First-principles data

Task: estimate the MACE-MPA-0+D3(BJ) (machine-learned potential) result for the (11-20) surface of In4P3As (R3m) (8.4 Å film).
Answer: γ_surf 0.72 J m⁻²

Task: estimate the r2SCAN result for CoPdNi₂ (110) (P4/mmm) (thickness t = 3.6 Å).
Answer: γ_surf 2.11 J m⁻²

Task: estimate the HSE06 result for VTaO₄ (001) (P2₁/c) (thickness t = 5.0 Å).
Answer: γ_surf 1.30 J m⁻²

Q: What does SevenNet-0 (machine-learned potential) give for the (100) surface of UFe2Si2 (I4/mmm) (7.8 Å film)?
A: The γ_surf is 1.86 J m⁻².